Simulation summary

surface reaction NH(ads) → H(ads) + N(ads) on Co/Si-terminated CoSi(100) by r2SCAN+rVV10//rev-vdW-DF2 (remark: not checked against measurements; the energy of spin polarization is rev-vdW-DF2's; the slab's lower magnetic state isn't used) => reaction energy (each species adsorbed separately) 0.58 eV
CH₂CCC* + O* → CHCCC* + OH* on Ru(0001) by r2SCAN+rVV10//rev-vdW-DF2 (remark: not checked against measurements) => reaction energy (each species adsorbed separately) 0.61 eV
Si(111) with one F on each top Si atom, etch step (*Si)2SiF2 + F2(g) → (*Si)SiF3 + *SiF (F2 breaking the Si-Si back bond; once the site has reacted with 1 F2), simulation cell with a 1.15 nm² cross-section parallel to the surface by r2SCAN+rVV10 (remark: not checked against measurements; a ligand bridges two atoms, which the equation doesn't show; an adsorbed atom starts beneath the surface; other bonds change too) => reaction energy (from the separated reactants to the product) -6.37 eV
W(110) with 0.9 Cl per nm² on its terrace, etch step *WOCl2 + *Cl → WOCl3(g) (the W is an adatom, and takes Cl from the terrace), 1.13 nm² cell by rev-vdW-DF2//r2SCAN+rVV10 (remark: not checked against measurements; the open-shell product is less sure) => reaction energy (to the separated products) 5.47 eV, desorption energy of the gaseous product 4.52 eV, desorption energy of the gaseous product (from its lowest adsorbed form found) 4.81 eV
dissociation of adsorbed (CH₃)₃CNH₂ to adsorbed CH₃C(CH₃)CH₃ and NH₂ on N-terminated ε-TaN(10-11) by r2SCAN+rVV10//rev-vdW-DF2 (remark: not checked against measurements) => reaction energy (each species adsorbed separately) -1.14 eV
a-SiO₂ (4.1 OH/nm²), reaction [CH3O3S]* + Hf(NMe2)4 → NMe2* + [CH3O3S]Hf(NMe2)3 (Hf(NMe2)4 = tetrakis(dimethylamido)hafnium) at a full inhibitor layer of methanesulfonic acid (bound by MeSO3H + OH* → CH3SO3* + H2O; 3.4 per nm²), less one molecule per cell,, cell footprint 1.45 nm² by optB88-vdW//r2SCAN+rVV10 (remark: not checked against measurements; one patch of a glass that a learned potential made; the separated products may be too high; the slab has a lower form) => reaction energy (from the separated reactants to the separated products) -0.65 eV
CN* -> C* + N* on Si-terminated CoSi₂(111) by RPBE//rev-vdW-DF2 (remark: not checked against measurements; the surface itself rearranges) => reaction energy (each species adsorbed separately) 1.94 eV
Co(0001) (clean surface), reaction MoCl5 → MoCl4* + Cl*, cell footprint 0.84 nm² by RPBE//r2SCAN+rVV10 (remark: not checked against measurements; its electronic state is in doubt) => reaction energy (from the separated reactants to the adsorbed products, with the surface annealed) -2.40 eV
CH₂N* → CH₂* + N* on Ni/Si-terminated NiSi(111) by r2SCAN+rVV10//rev-vdW-DF2 (remark: not checked against measurements) => reaction energy (each species adsorbed separately) -0.19 eV
MoO₂Br₂_ads + AlH₃_ads → AlH₃Br_ads + MoO₂Br_ads over Mo(110) by r2SCAN+rVV10//rev-vdW-DF2 (remark: this method puts whole depositions too far uphill; a bond is so stretched that an adsorbate may be little more than its pieces) => reaction energy (each species adsorbed separately) 0.03 eV
otherwise H-covered Si(001)-2×1, reaction Ge2H6(g) → GeH3* + GeH3* (dissociative adsorption; GeH3 goes to the Si atom and GeH3 to the Sb atom) at the two atoms of one dimer (bare Si and bare Sb), 2.36 nm² cell by HSE06-D3(BJ)//r2SCAN+rVV10 (remark: not checked against measurements; other bonds change too; the surface rearranged as it relaxed) => reaction energy (from the separated reactants to the product) -0.62 eV
surface reaction Ru(CH₃NC(CH₃)NCH₂)(ads) → Ru(ads) + CH₃NC(CH₃)NCH₂(ads) on RuAl(100) (Al termination) by r2SCAN+rVV10//rev-vdW-DF2 (remark: this method puts whole depositions too far uphill) => reaction energy (each species adsorbed separately) 0.30 eV
Si₀.₅Ge₀.₅(100)(2×1) with one F per dimer atom, etch step (*Si)2(*SiF)GeF + F(g) → (*Si)(*SiF)GeF2 + *Si• (F• breaking the Ge-Si back bond, from the Ge side), initial Ge site coordination: 1 F at 1.74 Å + 3 Si at 2.40/2.41/2.46 Å, A_cell = 1.22 nm² by rev-vdW-DF2//r2SCAN+rVV10 (remark: not checked against measurements; its electronic state is in doubt; one random arrangement of the alloy) => reaction energy (from the separated reactants to the product) -3.11 eV
the reaction C2H5* → CH3CH* + H* on Si-terminated Mo5Si3(110) by r2SCAN+rVV10//rev-vdW-DF2 (remark: not checked against measurements) => reaction energy (each species adsorbed separately) -0.14 eV
elementary step RhHCl₂* + H* → RhCl₂* + H₂* on Al/Rh-terminated RhAl(110) by r2SCAN+rVV10//rev-vdW-DF2 (remark: this method puts whole depositions too far uphill) => reaction energy (each species adsorbed separately) 0.16 eV
NH₃* → NH₂* + H* on Al/Sc-terminated Al₃Sc(111) by optB88-vdW//rev-vdW-DF2 (remark: not checked against measurements) => reaction energy (each species adsorbed separately) -0.49 eV
dissociation of adsorbed SiBr₄ into SiBr₃* and Br* on Si-terminated t-MoSi₂(112) (tetragonal) by r2SCAN+rVV10//rev-vdW-DF2 (remark: not checked against measurements) => reaction energy (each species adsorbed separately) -1.72 eV
reaction Ti(CH3CH(CH3)O)3(NH)* → Ti(CH3CH(CH3)OH)(CH3CH(CH3)O)2N* on N/Ti-terminated TiN(100) by r2SCAN+rVV10//rev-vdW-DF2 (remark: this method puts whole depositions too far uphill) => reaction energy (each species adsorbed separately) 1.61 eV
reaction Cu(cyclo[CCH2CH2CHCHCH2CH2CH])* → Cu* + cyclo[CCH2CH2CHCHCH2CH2CH]* on Al-terminated θ-CuAl2(001) by r2SCAN+rVV10//rev-vdW-DF2 (remark: this method puts whole depositions too far uphill; the surface itself rearranges) => reaction energy (each species adsorbed separately) 0.00 eV
reaction CuO(dmap)* → Cu(dmap)* + O* on Cu(111), dmap: 1-dimethylamino-2-propoxide by RPBE//rev-vdW-DF2 (remark: this method puts whole depositions too far uphill) => reaction energy (each species adsorbed separately) 0.10 eV
the reaction AlClI2* → AlI2* + Cl* on Al-terminated γ-TiAl(110) by optB88-vdW//rev-vdW-DF2 (remark: this method puts whole depositions too far uphill) => reaction energy (each species adsorbed separately) 0.10 eV
reaction TiCpCl* → TiCl* + (Cp)* on Al-terminated Al3Ti(110) by r2SCAN+rVV10//rev-vdW-DF2 (remark: this method puts whole depositions too far uphill) => reaction energy (each species adsorbed separately) 1.13 eV
the reaction RhF* → Rh* + F* on Rh(111) precovered with 4.0 I per nm², 1.01 nm² cell by r2SCAN+rVV10//rev-vdW-DF2 (remark: this method puts whole depositions too far uphill; the slab's lower magnetic state isn't used) => reaction energy (each species adsorbed separately) 0.13 eV
elementary step SiH₃Cl* → SiH₂Cl* + H* on the Si-terminated (011) surface of IrSi (axes b < a < c) by r2SCAN+rVV10//rev-vdW-DF2 (remark: not checked against measurements) => reaction energy (each species adsorbed separately) -1.98 eV
reaction Ni(CH3N(CH3)CH2C(CH3)O)(dmap)* → Ni(dmap)* + CH3N(CH3)CH2C(CH3)O* on Ni-terminated δ-Ni2Si(100) (axes b < a < c), dmap: 1-dimethylamino-2-propoxide by RPBE//rev-vdW-DF2 (remark: this method puts whole depositions too far uphill) => reaction energy (each species adsorbed separately) -1.20 eV
dissociation of adsorbed CNH into adsorbed NH and adsorbed atomic carbon on the Si-terminated (111) surface of C54 TiSi₂ by RPBE//rev-vdW-DF2 (remark: not checked against measurements; the surface itself rearranges) => reaction energy (each species adsorbed separately) -1.04 eV
fluorinated α-Al₂O₃(0001) with 15.3 F/nm², ligand transfer F* + Zn(CH3)2 → CH3* + ZnF(CH3), which hands CH3 to a top Al atom (originally bonded to 3 O and 3 F), simulation cell with a 1.37 nm² cross-section parallel to the surface by ωB97M-V//r2SCAN+rVV10 (remark: not checked against measurements; a surface atom is also pulled from its site) => reaction energy (from the separated reactants to the adsorbed products, before desorption) 1.06 eV
OSG network (SiCOH) of composition Si₂₇C₁₈O₄₅H₅₄ with 1.5 silicon atoms per CH3 group, reaction Si-O + NH3 → Si-NH2 + H-O of one molecule with one Si-O bond, attack at Si bearing 3 O and 1 C, leaving O attached to 2 Si with a bond angle of 138°, at one 1.63 Å bond selected for a low-energy product by r2SCAN on r2SCAN+rVV10 geometries (remark: the same calculation in r2SCAN+rVV10 missed its lab check on reaction energies; the glass is a bond-switching model) => reaction energy (from the free gas and the empty glass, negative if favourable) 0.26 eV
MoF₃(ads) → MoF₂(ads) + F(ads) on Si-terminated Mo₃Si(110) by optB88-vdW//rev-vdW-DF2 (remark: this method puts whole depositions too far uphill) => reaction energy (each species adsorbed separately) -0.08 eV
reaction Co(iPr-amd)* + H* → Co* + HiPr-amd* on Al/Co-terminated CoAl(110), HiPr-amd: N,N'-diisopropylacetamidine, iPr-amd: N,N'-diisopropylacetamidinate by r2SCAN+rVV10//rev-vdW-DF2 (remark: this method puts whole depositions too far uphill; the energy of spin polarization is rev-vdW-DF2's; the program warned about an electronic state; the slab's lower magnetic state isn't used) => reaction energy (each species adsorbed separately) 0.82 eV
amorphous Si3N4 with 4.3 F and 4.3 NH per nm², etch step (*N)2SiF2 + HF(g) + NH3(g) → (*N)SiF3 + *NH + NH3(g) (HF breaking the Si-N back bond, with NH3 as the proton's relay; once the site has reacted with 1 HF), at the Si that starts bonded to F at 1.58, F at 1.58, N at 1.72 and N at 1.74 Å, whose 1.72 Å bond breaks, 1.16 nm² cell by HSE06-D3(BJ)//r2SCAN+rVV10 (remark: not checked against measurements; one patch of a glass that a learned potential made; one site of one small amorphous model; the surface is metastable, as it has a lower form) => reaction energy (from the separated reactants to the separated products, at the best site found) -1.42 eV
reaction H2* + Br* → HBr* + H* on Mo/N-terminated β-Mo2N(001) by rev-vdW-DF2 (remark: not checked against measurements) => reaction energy (each species adsorbed separately) 1.84 eV